Computed values

Compound  Space group  Case  Theory  Remark  Result
Li<sub>2</sub>SrAg<sub>2</sub>P<sub>2</sub>  R-3m, #166  -  PBEsol  -  average volume per atom 17.8 Å^3/atom
Cr<sub>3</sub>Ru  P4/mmm, #123  W substitutional on Cr (13-fold site), on 1 of 24 sublattice sites  optB86b-vdW  -  DOS within ~0.4 eV of E<sub>F</sub> 1.106 states/eV per atom; spin polarization around the Fermi energy 10.59 %; net μ<sub>spin</sub> per cell 6.912 Bohr magnetons; maximum atom-resolved spin moment 0.712 Bohr magnetons
PdNi<sub>2</sub>Sn<sub>4</sub>  C2/m, #12  (001) surface, film 15.2 angstroms in thickness  PBEsol  -  specific surface energy 1.13 J m-2
Y<sub>4</sub>Zn<sub>3</sub>Al  R-3m, #166  (10-10) surface, film 4.3 angstroms in thickness  r2SCAN+D3(BJ)  -  work function φ 3.21 eV
PtTe2  P-3m1  B substituting for Pt, 1 in 18  r2SCAN  -  cell parameter a 4.013 Å; c 5.585 Å; doped-site bond distance d<sub>avg</sub>, averaged over the 6 nearest neighbours 2.712 Å; change in cell volume per atom 1.173 %
AlB2-type ScB2  P6/mmm  Zn substituting for Sc, 1 in 8  AM05  -  DOS within ~0.4 eV of E<sub>F</sub> 0.268 states/eV per atom
InPO<sub>4</sub>  I4<sub>1</sub>/amd, #141  Sn substitutional on In, on 1 of 6 sublattice sites  PBEsol  doubtful  energy of substitution 1.36 eV
Cd4ZnS4Te  I-4m2  (100) surface, 8.3 Å film  HSE06  -  specific surface energy 0.32 J m-2